Simulation summary

HISS run on tetragonal CoPdNi2 (space group No. 119), (100) slab, d_slab = 5.4 Å (remark: doubtful: the cells may be in different spin or electronic states, so their differences needn't come from the stated change) finished: density of states within about 0.2 eV of the Fermi level = 0.217 states/eV per atom, spin polarisation near the Fermi level = -2.49 %, largest spin moment on one atom = 2.033 μB
PBEsol run on Pd8Cu3 (space group C2/m), (001) surface, 9.4 Å film finished: density of states within about 0.2 eV of the Fermi level = 1.436 states/eV per atom
PBEsol run on FrAgF5 (space group C2/m) finished: density of states within about 0.2 eV of the Fermi level = 0.078 states/eV per atom, shear modulus (Hill average) = 8.02 GPa, Young's modulus (Hill average) = 21.31 GPa, Poisson's ratio (Hill average) = 0.328, longitudinal speed of sound in a polycrystal = 2.402 km/s, transverse speed of sound in a polycrystal = 1.215 km/s
r2SCAN run on tetragonal CaCu4Zn4 (space group No. 87), (101) slab, d_slab = 7.6 Å (remark: doubtful) finished: density of states within about 0.2 eV of the Fermi level = 0.407 states/eV per atom
HISS+SOC run on tetragonal Sc3Rh2Al (space group No. 123), (110) slab, d_slab = 9.1 Å (remark: doubtful) finished: density of states within about 0.2 eV of the Fermi level = 0.517 states/eV per atom
SOGGA run on rhombohedral NiAu4Sn10 (space group No. 166), (10-11) slab, d_slab = 7.9 Å finished: density of states within about 0.2 eV of the Fermi level = 0.464 states/eV per atom
v2-sregTM run on MgLa2 (space group Cmcm), (100) surface, 5.7 Å film finished: density of states within about 0.2 eV of the Fermi level = 1.511 states/eV per atom
r²SCAN+SOC run on tetragonal Zr4WZn3 (space group No. 123), (110) slab, d_slab = 11.8 Å finished: density of states within about 0.2 eV of the Fermi level = 0.819 states/eV per atom